Computed values

[r2SCAN+D3(BJ)] 1T-PtSe2 (P-3m1), Bi substituting for Pt, 1 in 9: ΔE_sub = 1.39 eV
[PBEsol] stannite Cu₂HgSnSe₄ (No. 121), Pb_Sn defect, 1 out of 5: ΔE_sub = 0.61 eV
[PBEsol] BaSrPd₂P₂ (No. 164), As_P defect, 1 out of 8: ΔE_sub = 0.17 eV
[PBEsol] YZrN2 (P4/mmm), Ti substituting for Y, 1 in 8: ΔE_sub = 0.29 eV
[MACE-MPA-0 (machine-learned potential)] Nb5Se4 (I4/m), Ca substituting for Nb (12-fold site), 1 in 15: ΔE_sub = 1.53 eV
[r2SCAN] ScHfPd₄Si₂ (No. 38), As_Si defect (next to 6 Pd and 3 Sc), 1 out of 8: ΔE_sub = 0.15 eV
[N12] Bi₂Sb₂SeTe₅ (No. 12), Mn_Bi defect, 1 out of 6 (remark: doubtful: it includes the strain energy of another functional's geometry): ΔE_sub = 1.19 eV
[PBEsol] HfNbNiGe₂ (No. 12), W_Hf defect, 1 out of 6: ΔE_sub = 2.38 eV
[r2SCAN+SOC] Cd₃HgTe₄ (No. 38), Ag_Hg defect, 1 out of 4 (remark: doubtful: it includes the strain energy of another functional's geometry): ΔE_sub = 0.57 eV
[r2SCAN+D3(BJ)] Sc3PdAg3O8 (C2/m), Hg substituting for Ag (site 2 of 2), 1 in 6: ΔE_sub = 0.33 eV
[r2SCAN+D3(BJ)+SOC] SrPt₂CuGa (No. 119), Cd_Cu defect, 1 out of 5 (remark: doubtful: it includes the strain energy of another functional's geometry): ΔE_sub = -0.24 eV
[r2SCAN+rVV10] Y₃BiO₃ (No. 2), Se_O defect (site 3 of 3), 1 out of 12: ΔE_sub = 3.61 eV
[r2SCAN+rVV10] ScAu2Al (Fm-3m), Pb substituting for Al, 1 in 8: ΔE_sub = 0.91 eV
[PET-MAD-S 1.6 (machine-learned potential)] Sc₅Hf₃N₈ (No. 166), F_N defect (next to 2 Hf and 4 Sc), 1 out of 16: ΔE_sub = -0.08 eV
[r2SCAN+rVV10] Hf₃SnSe₆Te₂, As_Te defect (next to 3 Hf) in a sheet, 1 out of 6 (remark: doubtful: it includes the strain energy of another functional's geometry): ΔE_sub = 1.22 eV
[r2SCAN] Sr₃BiO₆ (No. 148), Sb_Bi defect, 1 out of 4 (remark: doubtful): ΔE_sub = -2.80 eV
[PBEsol] Zr₄FeNi (No. 97), Li_Ni defect, 1 out of 4: ΔE_sub = 2.15 eV
[SG4] Ni2AuSn (I4/mmm), Pb substituting for Sn, 1 in 8 (remark: doubtful: it includes the strain energy of another functional's geometry): ΔE_sub = 1.17 eV
[MACE-MPA-0 (machine-learned potential)] TiPtNiZn (I-4m2), Nb substituting for Ti, 1 in 8: ΔE_sub = 0.96 eV
[PET-OMat-S (machine-learned potential)] CdSiP₂ (No. 122), Pt_Cd defect, 1 out of 10: ΔE_sub = 0.33 eV
[r2SCAN] SnGe₄Si₇ (No. 8), Al_Ge defect (site 3 of 4), 1 out of 12 (remark: doubtful): ΔE_sub = 0.46 eV
[HSE06] GeSi₈C (No. 160), Pb_Si defect (site 1 of 8), 1 out of 32: ΔE_sub = 1.99 eV
[PET-OMat-S (machine-learned potential)] YCu₂Zn₃ (No. 191), Ti_Y defect, 1 out of 6: ΔE_sub = 1.70 eV
[r2SCAN+D3(BJ)] Ga₅PSb₄ (No. 82), Si_Ga defect (next to 4 Sb), 1 out of 20 (remark: doubtful): ΔE_sub = 1.38 eV